A sheet of CdTeMoO6 was studied in DFT-LDA, where its calculated direct band gap equals 3.304 eV.